Computed values

TaZrSi₄ (F222) | r2SCAN | magnetic moment: 0.00 μ_B/atom
BaLa3Ga4 (Pmmn), (001) surface | r2SCAN+rVV10 | γ_surf: 0.29 J/m2
CoCu4Ge (P21/m), (010) surface | r2SCAN | WF: 4.81 eV
ZnNi₄Sc (F4̄3m) | r2SCAN | magnetic moment: 0.00 μ_B/atom
SnBe₇Cu₁₆SrSi₇Te₃₂ (P4̄2m) | HSEsol | V/N: 25.4 Å^3/atom
Y₂S₃(001) (Fddd) | r2SCAN+rVV10 | γ_surf: 0.74 J/m2
GaMgBaLiSiN₄ (I4̄) | r2SCAN | V/N: 12.6 Å^3/atom
Nb4Ni14PbSb2 (I4/mmm) | r2SCAN | V/N: 14.4 Å^3/atom
Sc2VTe3 (P63/mcm) | r2SCAN+rVV10 | V/N: 24.6 Å^3/atom
NiP(010) (Pbca) | the study of adsorption in HSE06+D4 (starting from r2SCAN's structures) | ΔE_ads of H (HSE06-D4): -0.54 eV | energy of adsorption of CO from the D4-corrected HSE06 hybrid functional: -1.01 eV | ΔΔE_ads(H − CO) with the D4-corrected HSE06 hybrid functional: 0.47 eV
ordered In₀.₅Al₀.₅Se₀.₅S₀.₅ (Ima2) | r2SCAN | formation energy: -0.92 eV/atom
NbCs₂I₄F₂ (I4/mmm) | r2SCAN+rVV10 | ρ: 4.28 g/cc | decomposition energy (negative if stable): 20 meV/atom | cohesive energy Ec: 3.66 eV/atom
WTiO₅ (Pnma) | r2SCAN+U | ρ: 4.40 g/cc | decomposition energy (negative if stable): 56 meV/atom
Al₆Zn₃SiP₄Se₈ (I4̄2m) | r2SCAN | ρ: 3.86 g/cc | decomposition energy (negative if stable): 13 meV/atom | cohesive energy Ec: 3.75 eV/atom
SnSr₃S (Pnma) | r2SCAN+rVV10 | calculated smallest direct gap: 1.05 eV
ScGdRb₂O₄ (Pbcm) | r2SCAN | V/N: 16.1 Å^3/atom
BeIr₂Si (P4/mmm) | r2SCAN | ρ: 14.76 g/cc | decomposition energy (negative if stable): 130 meV/atom | cohesive energy Ec: 6.30 eV/atom | DOS at EF: 0.30 per eV per atom
In₂YNa₃S₆ (C2/m) | r2SCAN | modulus of rigidity: 31 GPa | elastic modulus: 78 GPa
CdAg₂SiSeS₃ (Cm) | r2SCAN | calculated E_gap: 1.22 eV
Al₂Zn₃As₄ (P4̄2m) | r2SCAN+rVV10 | formation energy: -0.28 eV/atom
RuCeRa₂O₆ (Fm3̄m) | r2SCAN | modulus of rigidity: 68 GPa | elastic modulus: 177 GPa
Cu3AsSe4 (I-42m), (102) surface | BEEF-vdW, on RPBE's structures | H adsorption energy (BEEF-vdW): -0.19 eV | BEEF-vdW adsorption energy of CO: -0.55 eV | ΔΔE_ads(H − CO) from DFT with BEEF-vdW: 0.36 eV
1T-NbTe2 (P-3m1) | optB86b-vdW, with faces that a learned potential relaxed and DFT didn't | nanoparticle formation energy ΔEf at a size of 5 nm, using slab models relaxed only with a machine-learned interatomic potential: -0.326 eV/atom
BiY₃S₆(101̄) (P2₁/m) | r2SCAN | γ_surf: 0.47 J/m2